Computed values

compound	symmetry	case	theory	remark	result
tetragonal Fe4LuP2	P4_2/mnm	-	r²SCAN	-	V/N 13 Å3/atom
monoclinic BaFGd7O15Sc8	Cm	-	r²SCAN	-	enthalpy of formation -3.0 eV atom⁻¹
monoclinic BaB5C2N2H3	Cm	-	HSE	-	calculated min. direct gap 3.14 eV; calculated energy gap including spin-orbit interaction 2.85 eV; density 3.10 g/cc; formation energy ΔEcp relative to the most competing phases 35 meV per atom
triclinic AlF19H20Mg3O21Zn16	P1	-	HSE	-	calculated E_gap 4.8 eV
Hf2Se3	Fddd	-	r²SCAN	-	magnetization M 0.0 μ_B/atom
Cs3Sc8Zr4O8N8	P321	-	r2SCAN+rVV10	-	V/N 14 Å3/atom
tetragonal BBe2N4P	I-42m	(112) face	r²SCAN	may be polar	surface energy per unit area 2.8 J/m²
Cs2Na2SnSi11As10P2	Pm	-	HSE	-	calculated E_gap 2.0 eV
Ni2In2O7	Fd-3m	-	r2SCAN+U	-	bulk modulus B0 228 GPa
Cu2MgHfO4	P2/m	-	HSE	-	calculated min. direct gap 3.39 eV; calculated energy gap including spin-orbit interaction 3.38 eV
monoclinic Ir4Si3Te	P2_1/c	-	r²SCAN	-	magnetization M 0.0 μ_B/atom
triclinic CuMgTe3Zn	P-1	-	r2SCAN+rVV10	-	V/N 27 Å3/atom
2H-BaNiO3	-	-	a learned potential, on slabs that it relaxed and DFT didn't	-	weighted surface energy ⟨γ⟩ from the Wulff construction (slabs optimised with an ML potential, not with DFT) 1.03 J/m²; Wulff area fraction of the main facet family from slabs relaxed with a machine-learning potential but not with DFT 65 %; flatness of the Wulff construction from slabs optimized with a machine-learned interatomic potential and not with DFT 1; elongation of the equilibrium crystal shape from slabs relaxed with a machine-learned potential rather than DFT 2.11; Wulff shape sphericity (MLIP-relaxed slabs, no DFT relaxation) 0.87
tetragonal HfSc2Te2	I4/mmm	-	r2SCAN+rVV10	-	density 6.66 g/cc; formation energy ΔEcp relative to the most competing phases 207 meV per atom; energy of cohesion 4.91 eV atom⁻¹; D(EF) 0.70 per eV per atom
BaNb4O6	P4/mmm	-	r²SCAN	-	density 6.96 g/cc; formation energy ΔEcp relative to the most competing phases -3 meV per atom; energy of cohesion 6.74 eV atom⁻¹; D(EF) 0.21 per eV per atom
hexagonal AlC2ClTi4	P6_3/mmc	-	r²SCAN	-	magnetization M 0.0 μ_B/atom
tetragonal CsOs2Sc3Sn	I4/mmm	(001) face	r²SCAN	-	surface energy per unit area 0.1 J/m²
rhombohedral LaO3Y	R-3	-	HSE	-	enthalpy of formation -3.6 eV atom⁻¹
MnIrAl2	I4/mmm	-	r²SCAN	-	density 9.15 g/cc; formation energy ΔEcp relative to the most competing phases 30 meV per atom; energy of cohesion 5.10 eV atom⁻¹; D(EF) 0.31 per eV per atom
rhombohedral HfN4ScTi2	R3m	-	r²SCAN	-	enthalpy of formation -2.0 eV atom⁻¹
tetragonal BaC3Si6Th2W6	P4/mmm	-	r²SCAN	-	magnetization M 0.0 μ_B/atom
Rb2CuTaTe2Se2	Fdd2	-	HSE	-	calculated E_gap 2.1 eV
chalcopyrite In0.5Ga0.5P	-	face: (0 0 1)	r2SCAN+rVV10	-	proportion of the equilibrium crystal habit covered by {001} faces 0.0 %
tetragonal Ag8EuGa8Hg15S32	P-4	-	r²SCAN	the magnetic order is undecided	magnetization M 0.1 μ_B/atom